Au2TlP2 (space group Cmcm) was studied in r2SCAN+rVV10, where its density equals 10.50 g/cm³, its energy above competing phases equals -72 meV/atom, its cohesive energy equals 3.59 eV/atom and its states at Fermi level equals 0.28 per eV per atom.